Q: What does PBE give for TaNbN2 (C2/m) (-2.4% uniaxial strain along [100]) (remark: doubtful)?
A: The energy relative to the unstrained cell is 5.776 meV/atom.

Q: What does HSE06@PBE give for SnZnO2 (P4mm)?
A: The calculated smallest direct gap is 2.428 eV.

Task: estimate the PET-OMat-S (machine-learned potential) result for B2NP (Cm).
Answer: bulk modulus 177 GPa

Task: estimate the PBEsol result for MgCdZn$_{2}$Te$_{4}$ (Cm, no. 8).
Answer: mean electron effective mass 0.10 m_e

Task: estimate the PBE result for Ag$_{2}$InGaSe$_{4}$ (Ama2, no. 40).
Answer: density 5.372 g/cm³, mean distance to the nearest neighbour 2.529 Å, lattice constant a 8.547 Å, lattice constant b 8.594 Å, lattice constant c 12.06 Å and mean distance from the Se site to its 4 nearest neighbours 2.622 Å

Task: estimate the PBE result for Ti2CN (R-3m).
Answer: lattice constant a 3.033 Å, lattice constant c 14.90 Å, density 5.108 g/cm³, mean distance to the nearest neighbour 2.144 Å, shortest distance from N to its first shell of neighbours 2.153 Å and longest distance from N to its first shell of neighbours 2.153 Å

Q: What does PBE give for NiAg$_{2}$Hg (C2/m, no. 12)?
A: The calculated band gap is 0.0 eV.

Q: What does r²SCAN give for ZrHfO4 (P-4m2)?
A: The volume is 11 Å³/atom.

Task: estimate the r2SCAN+rVV10 result for AlB$_{3}$N$_{2}$P$_{2}$ (P3m1, no. 156).
Answer: formation energy -0.2 eV/atom

Q: What does r²SCAN give for AuInCr$_{4}$Se$_{8}$ (F$\bar{4}$3m, no. 216) (remark: doubtful: it includes the strain energy of another functional's geometry)?
A: The formation energy is -0.7 eV/atom.

Task: estimate the r²SCAN result for Hf3Zr2N5 (R-3m).
Answer: volume 12 Å³/atom

Q: What does PBE give for Bi$_{2}$Te$_{3}$ (R$\bar{3}$m, no. 166) (remark: doubtful: the gap is so narrow that the bands may be inverted)?
A: The hole mass (harmonic mean over directions) is 0.064 m_e.
In experiments on Bi2Te3 (R-3m), the hole mass is 0.21 m_e (300 K).